| formula | symmetry | system | method | remark | result |
|---|---|---|---|---|---|
| a free-standing (001) film of 4 cation layers cut from polar orthorhombic (Pca21) HfO2 | - | polar axis c, with 2 H2O taken up on each face and 1 × (H⁺ taken off on the positive face and H⁺ added on the negative face) per 26 Å² cell | one-shot HSE06 on r2SCAN+rVV10 orbitals and geometries | this method missed its lab check; sensitive to the arrangement of H; the k-mesh can miss a band edge | bulk-referenced ionization potential of the positively polarized surface 6.85 eV; IP (bulk VBM, P⁻ surface) 6.28 eV |
| H/Si(100)-(2×1) (1 ML, one H per dimer atom) | - | Mo atom (in C10H24MoN3; bonded to 3 N, and to Si of the surface) of the adsorbed product of the step Si-H* + Mo(NtBu)2(NMe2)2 → Si-Mo(NtBu)2(NMe2)* + HNMe2, adsorbed at a surface density of 0.85 × 10¹⁴ per cm² | r2SCAN ΔSCF on r2SCAN+rVV10 geometries | its lab check passed, but had no case like this; its calibration, in a metal, may not carry over; the product may have lower forms; less sure for a transition metal in a compound | Mo 3d5/2 core-electron binding energy (CEBE) from the adsorbate-free substrate's vacuum level on a scale anchored to one measured line 234.51 eV |
| a 5-atom Al cluster on bare GaN(10-10) | - | lowest form found, unreacted with the surface | rev-vdW-DF2 | the same calculation in r2SCAN+rVV10 missed its lab check; the program warned about an electronic state | single-atom removal energy, referenced to an isolated adatom on the surface 0.96 eV |
| Si0.5Ge0.5(100), with OH on each dimer's Si and H on its Ge, on alternate sides of the row | - | etch step (*Ge)(*GeH)(*Si)Si(OH) + HF(g) + HF(g) → (*Ge)(*Si)SiF(OH) + *GeH2 + HF(g) (HF breaking the Si-Ge dimer bond, with a second HF as the proton's relay), at the Si that starts bonded to O at 1.66, Si at 2.36, Ge at 2.40 and Ge at 2.46 Å, whose 2.46 Å bond breaks, 1.22 nm² cell | rev-vdW-DF2//r2SCAN+rVV10 | not checked against measurements; one random arrangement of the alloy | E_coads (both molecules before reaction, negative when bound) -1.17 eV; reaction energy ΔE_r (free reactants → free products) -1.29 eV; ΔE_rxn (separated reactants → separated products, best site found) -1.38 eV; energy change on forming the adsorbed products from the separated reactants -1.74 eV; desorption energy of the gas-phase product 0.45 eV |
| InGaZnO4 in a low-density amorphous state at 4.75 g/cm³ | - | O atom (of a hydroxyl; neighbours Ga at 1.94 Å (which has 4 O), Zn at 2.07 Å (4 O), Zn at 2.44 Å (5 O); H at 0.990 Å; 0.99 Å from the defect) at interstitial H (charge -1; as a hydroxyl; nearest metals Ga at 2.4 Å, Ga at 2.5 Å, Zn at 2.5 Å, Zn at 3.2 Å and In at 3.4 Å) | HSE06 on r2SCAN geometries | such values missed their lab check; a learned potential made the glass; metals trap two of the electrons, and in HSE06 such forms are almost never as stable as charge +1; includes a lasting rearrangement of the glass | ¹⁷O NMR quadrupolar coupling parameter C_Q -4.56 MHz; quadrupolar asymmetry parameter η_Q 0.83 |
| intermetallic Al2Sc | Fd-3m | missing Sc atom | r²SCAN | not checked against measurements | migration volume 3.9 Å^3; harmonic transition state theory (hTST) attempt frequency 2.9 THz; imaginary mode frequency at the transition state (absolute value) 2.9 THz |
| α-cristobalite SiO2(101) with 4.9 single silanols per nm² | - | reaction O-HfCl3* + H2Se → O-HfCl2(SeH)* + HCl (co-reactant's ligand exchange; following O-H* + HfCl4 → O-HfCl3* + HCl; the grafted Hf is bonded to one O and one OH of the surface), 1.63 nm² cell | r2SCAN+rVV10 | - | d(Hf-Se) of the new bond, product 2.61 Å |
| gas-phase oxidative addition WCp2 + H2 → WH2Cp2 | - | - | PBE0-D3(BJ)//ωB97X-D3(BJ) | the same calculation in ωB97M-V missed its lab check on activation energies; spin-contaminated; strong spin-orbit coupling is left out | singlet TS enthalpy relative to isolated reactants (T = 298 K) 35.3 kJ mol⁻¹ |
| monoclinic (P21/c) ZrO2 with Y on 6.25% of the cation sites and F on 3.12% of the anion sites | - | stress-free, one quasi-random Zr30Y2O62F2 cell | LDA | not checked against measurements | shortest axis of the pseudocubic unit cell 5.111 Å; second-longest pseudocubic lattice parameter 5.186 Å; long-axis lattice parameter of the pseudocubic cell 5.265 Å |
| amorphous Al2O3 film surface with an areal OH density of 7.2/nm² | - | reaction Si(nPr)Cl3 → SiC3H7Cl2* + Cl* (Si(nPr)Cl3 = trichloro(propyl)silane), in-plane cell area 1.11 nm², pressure of the gas 10 Pa | transition-state theory on r2SCAN+rVV10 | this method missed its lab check on sticking probabilities; includes a surface proton's move; one patch of a glass that a learned potential made; other bonds change too; the product can fall back, so it assumes a further step that takes 1 s; the slab has a lower form; with estimated vibrations | lg(r_net / s⁻¹) per site, competing pathways excluded, T = 150 °C 1.8; lg(r_net / s⁻¹) per site, competing pathways excluded, T = 250 °C -0.2; lg(r_net / s⁻¹) per site, competing pathways excluded, T = 350 °C -2.6; lg(r_net / s⁻¹) per site, competing pathways excluded, T = 450 °C -4.3 |
| pristine NiAl(110) | - | surface Al atom (bonded to 6 Ni and 4 Al, and to N of the adsorbate; 0.1 Å above the adsorbate-free surface's top heavy atom; one of 2 alike) beside intact adsorbed NH, adsorbed at a surface density of 1.08 × 10¹⁴ per cm² | RPBE ΔSCF on r2SCAN+rVV10 geometries | its lab check passed, but had no case like this; its calibration, in a metal, may not carry over | binding energy E_b of the aluminum 2p3/2 level with respect to the Fermi energy after calibration to one experimental line 72.63 eV |
| single F-for-O substitution in an amorphous oxide with cation composition In:Ga:Zn = 3:1:1 | - | at the oxygen site with four indium nearest neighbours at 2.12, 2.24, 2.34 and 2.37 Å prior to defect formation | r²SCAN | a learned potential made the glass; not checked against measurements; one site in one model; a lower form of another sort isn't counted | incorporation energy of ½F2 into the O vacancy (initial charge 0, final charge +1, Fermi energy at the CBM, negative if exothermic) -5.02 eV; incorporation energy of ½F2 into the O vacancy (initial charge +2, final charge +1, Fermi energy at the CBM, negative if exothermic) -3.77 eV |
| aqueous conversion of [Cu(C2H3N)(H2O)3]⁺ (distorted tetrahedral, singlet, ligand bound by 1 N) to [Cu(C2H3N)(H2O)]⁺ (linear, singlet, ligand bound by 1 N) | - | balanced by liquid water; ligand, in any protonation state: acetonitrile | PBE0-D3(BJ)/SMD//B3LYP-D4 with no outer waters | not checked against measurements | standard-state Gibbs free energy change (25 °C) -2.1 kJ mol⁻¹ |
| amorphous silicon oxycarbide with 9% C and no H (modelled as Si42C10O64) | - | reaction Si-C + H2O → Si-OH + H-C of one molecule with one Si-C bond, at one 1.89 Å bond picked as typical, with the attacked Si bonded to 3 O and 1 C, and the leaving C to 4 Si at angles of 107°, 114° and 117° to the bond | PBE0-D3(BJ) on r2SCAN+rVV10 geometries | the glass is a bond-switching model | calculated Γ-point band gap of the cell before the molecule is introduced 7.16 eV; calculated reactant-state energy gap of the cell at the Gamma point (molecule alongside) 7.17 eV; calculated HOMO–LUMO gap of the transition-state cell at Γ 7.22 eV; calculated HOMO–LUMO gap of the product cell at Γ 7.25 eV |
| one W atom on a free-standing graphene membrane from which one C atom has been removed | - | - | RPBE on r2SCAN+rVV10 geometries | not checked against measurements; leaving the opening costs more | through-sheet diffusion barrier from where the atom lands 4.13 eV |
| acetylacetone (enol) adsorbed on fluorinated bixbyite In2O3(111), with 3.4 bridging F per nm² | - | coverage 0.56 per nm², reacted: split into C5H7O2 (on In) and H (on O), 1 O-H bond opened | rev-vdW-DF2//r2SCAN+rVV10 | not checked against measurements; other products may be lower | reactive adsorption energy relative to the gas-phase molecule (negative = exothermic) -1.45 eV |
| O diffusion into the Al/Rh-terminated RhAl(110) surface | - | 8 O adatoms per cell (10.6 per nm²), the least tightly bound one going from its lowest-energy adsorbed state to its lowest-energy absorbed state up to 2.15 Å deep, the rest staying on the surface | rev-vdW-DF2 | not checked against measurements; the layer reconstructs the surface, and other reconstructions may be lower; the saddle leads back to the surface on both sides, so it isn't this hop's and may be wrong | rate prefactor ν at 300 °C 4.5e+12 s⁻¹ |
| aqueous-phase scission of the Si-O linkage by H3PO4 in the Si(CH3)(OH)2-OSi(OH)3 cluster representing a low-κ SiCOH dielectric | - | extra explicit waters: 3, etchant: 1 M, mechanism: associative | ωB97M-V/C-PCM//B3LYP-D4 | this method missed its lab check | G(reactant complex) − G(separated reactants) at 25 °C 22.5 kJ mol⁻¹; ΔG_IM relative to the sum of the isolated reactants (adduct intermediate, T = 25 °C) 75.6 kJ mol⁻¹; relative Gibbs energy of TS2 (Si-O cleavage and H transfer, 25 °C, separated reactants = 0) 89.0 kJ mol⁻¹; ΔG(separated reactants → product complex) at 25 °C 15.4 kJ mol⁻¹ |
| N at the coincidence interface of Mo(110) with N-terminated TiN(111) | - | one solute atom per 0.98 nm², matched at 14:13 surface cells, rotated by 0.8°, TiN strained by 0.2% and -2.7% | r²SCAN | not checked against measurements; an idealized interface, with no sites tried inside the TiN; the fracture surfaces are metastable | bulk-to-free-surface segregation energy of an interstitial solute in molybdenum, onto the Mo fracture surface (negative ⇒ segregation favoured) -2.87 eV |
| pristine TiN(100) surface | - | etch step *NH + HF(g) → F (on 1 Ti) + *NH-H (HF splitting its H-F bond; once the site has reacted with 1 HF), 1.16 nm^2 surface supercell | transition-state theory on rev-vdW-DF2//r2SCAN+rVV10 | not checked against measurements; a barrierless path may exist; a higher saddle may lie on the way | base-10 logarithm of the forward rate per unoccupied site in s⁻¹, from the gas at 1 Torr, 250 °C 3.8; base-10 logarithm of the forward rate per unoccupied site in s⁻¹, from the gas at 1 Torr, 600 °C 3.4; log10 of the rate constant (s⁻¹) from the adsorbed state at 25 °C -3.1; log10 of the rate constant (s⁻¹) from the adsorbed state at 250 °C 3.9; log10 of the rate constant (s⁻¹) from the adsorbed state at 600 °C 7.7 |
| V_OH defect (one H inside an O vacancy) in a-In-Ga-Zn-O with In:Ga:Zn = 4:2:3 | - | charge state 0, H bonded to Ga (1.69 Å) and In (1.91 Å), closest O 2.60 Å away from H | r²SCAN | a learned potential made the glass | Bader net charge on hydrogen -0.42 e |
| gaseous MoF4(SMe) | - | name: tetrafluoro(methanethiolato)molybdenum | ωB97M-V//ωB97X-D3(BJ) | not checked against measurements | adiabatic ionisation energy 9.40 eV |
| gas-phase ion-pair formation e⁻ + GaCl2(NEtMe) → GaCl2⁻ + NEtMe⁺ (rearranged) + e⁻ | - | - | PBE0-D3(BJ)//ωB97X-D3(BJ) | not checked against measurements | thermochemical reaction threshold ΔE(0 K) 5.28 eV |
| oxygen vacancy in amorphous In–Ga–O (In:Ga = 2:1) | - | site-averaged, E_F at the CBM, relative to ½O2 | HISS | a learned potential made the glass; not checked against measurements | charged-state formation energy (q = +2) 3.53 eV |